r²SCAN+rVV10 gives tetragonal Ni2YSi2 (space group I4/mmm) (partner: Mg(0001)) a work of adhesion to Mg(0001) by r2SCAN+rVV10 of 2.02 J/m².
r²SCAN+rVV10 gives monoclinic Y6CN2 (space group C2/m) a work of adhesion to Mg(0001) by r2SCAN+rVV10 of 1.76 J/m².
r²SCAN+rVV10 with HSE06 band edges predicts that AlGaN2(100) [wurtzite (11-20)] covered by AlInN2(010) [wurtzite (10-10)] has a valence offset (film less substrate) of 0.681 eV and a conduction offset (film less substrate) of -1.19 eV.
DFT (r2SCAN) predicts that Li3Ga2BTe2S4 (space group I-42d) has a bulk modulus of 46 GPa.
r²SCAN+rVV10 gives a film of Th(111) on PtGe(001) a work of separation of 3.17 J/m², a shortest distance across of 2.95 Å and a contact potential of -1.19 eV.
r²SCAN+rVV10 with HSE06 band edges predicts that MgCl2(0001) covered by KF(100) has a valence offset (film less substrate) of 1.23 eV and a conduction offset (film less substrate) of 2.63 eV.
DFT (r2SCAN) gives NbW9 (space group P-1) a volume of 16.1 Å³ per atom.
DFT (LDA) gives the orthorhombic Be2RuNi2Tm(221) surface (space group Cmmm) (no spin) a work function of 4.37 eV.
r²SCAN+rVV10 predicts that trigonal V6CN2 (space group P312) has a volume of 10.4 Å³ per atom.
r²SCAN+rVV10 with HSE06 band edges gives trigonal GeO2(10-11) covered by trigonal SiO2(01-11) a valence offset (film less substrate) of 0.129 eV and a conduction offset (film less substrate) of 2.56 eV.
HSE06+SOC predicts that the Ge/Si0.625Ge0.375 heterojunction, coherently strained to (001)-oriented Si has an electron barrier from the first layer into the second of -0.268 eV, a hole barrier from the first layer into the second of 0.670 eV, a theoretical first layer's gap of 0.455 eV and a theoretical second layer's gap of 0.856 eV.
DFT (r2SCAN) predicts that W5O12 (space group P21) has a volume of 11.3 Å³ per atom.
DFT (r2SCAN) predicts that InHf3C2 MAX phase has an energy of formation of -0.94 eV per atom.
r²SCAN+rVV10 predicts that a film of SiO2(101) (P41212) on Ba5Nb4O15(0001) has a work of separation of 0.390 J/m², a shortest distance across of 2.51 Å and an interface dipole of 2.00 eV.
r²SCAN+rVV10 with HSE06 band edges gives Fm-3m Ag(111) on R-3 CaSnF6(01-12) (remark: this method failed a lab check: a barrier's change between two metals on one substrate) an electron barrier of 0.943 eV and a hole barrier of 7.03 eV.
r²SCAN+rVV10 gives a film of Ag2O3(010) on Bi4Ge3O12(100) a work of separation of 1.29 J/m², a shortest distance across of 1.89 Å and an interface dipole of 0.426 eV.
r²SCAN+rVV10 with HSE06 band edges gives LaOBr(001) covered by SrF2(110), lattice match 2 a valence offset (film less substrate) of -1.32 eV and a conduction offset (film less substrate) of 2.73 eV.
r²SCAN+rVV10 gives a film of SrSe(100) on SrTiO3(100) a work of separation of 0.630 J/m², a shortest distance across of 2.58 Å and an interface dipole of -0.117 eV.
r²SCAN+rVV10 predicts that a film of Os(10-10) on Si(100) has a shortest distance across of 2.35 Å and an interface dipole of 0.386 eV.
DFT (r2SCAN) predicts that tetragonal LiRb3Ge9 (space group P4) has a net moment of 0.00 μB per atom.
r²SCAN+rVV10 gives a film of HfC(100) on RuIn3(100) a shortest distance across of 2.12 Å and an interface dipole of -0.207 eV.
r²SCAN+rVV10 with HSE06 band edges gives Ir(111) on Al2O3(01−12) (corundum structure) an electron barrier of 4.56 eV.
HSE06+SOC gives the In0.0625Ga0.9375As0.6875P0.3125/In0.5Al0.4375Ga0.0625As0.9375P0.0625 heterojunction, coherently strained to (001)-oriented GaAs an electron barrier from the first layer into the second of -0.0138 eV, a hole barrier from the first layer into the second of 0.00164 eV, a theoretical first layer's gap of 1.47 eV and a theoretical second layer's gap of 1.46 eV.
r²SCAN+rVV10 predicts that a film of SnS(100) on In6S7(001) has a work of separation of 0.254 J/m², a shortest distance across of 3.27 Å and an interface dipole of -0.0518 eV.